First-principles data

| Crystal | Symmetry | Functional | Result |
|---|---|---|---|
| B5As3Sb2 | C2 | DFT (r2SCAN) | formation energy per atom 0.1 eV per atom |
| La5Ir2Zn5 | C2/m | DFT (r2SCAN) | cell length a 15.79 Å; length of lattice vector b 4.445 Å; lattice parameter c 11.40 Å; mass density 7.820 g/cm^3; average nearest-neighbor distance ⟨dNN⟩ 2.766 Å; angle between the a and c axes of the conventional cell 131.7 ° |